- Mo–ligand bond cleavage in Mo(CH₃C(CH₂)(CH₃)N)((CH₃)₃CN)* yielding Mo((CH₃)₃CN)* + CH₃C(CH₂)(CH₃)N* on Mo(111): harmonic transition-state theory on RPBE//rev-vdW-DF2 log10 of the forward rate constant in s⁻¹ (200 °C) -0.3, log10 of the forward rate constant in s⁻¹ (300 °C) 2.0, log10 of the forward rate constant in s⁻¹ (400 °C) 3.6, log10 of the backward rate constant in s⁻¹ (300 °C, per site at unit coverages) 8.3
- reaction Ir(acac)(CO)2* → Ir(CH3C(O)CC(CH3)O)(CO)2* + H* on Ir(211), acac: acetylacetonate: harmonic transition-state theory on optB88-vdW//rev-vdW-DF2 (remark: the same calculation in rev-vdW-DF2 missed its lab check on barriers) log10 of the forward rate constant in s⁻¹ (200 °C) 3.3, log10 of the forward rate constant in s⁻¹ (300 °C) 5.2, log10 of the forward rate constant in s⁻¹ (400 °C) 6.5, log10 of the backward rate constant in s⁻¹ (300 °C, per site at unit coverages) 0.9, log10 of the reaction probability per collision from the gas (300 °C) 0.0